Computed values

mBEEF run on Sr2Ca2MgIn3 in R3m (remark: doubtful: it includes the strain energy of another functional's geometry) finished: enthalpy of mixing ΔH_mix from the R-3m end members Sr4MgIn3 and Ca4MgIn3 = 8.395 meV/atom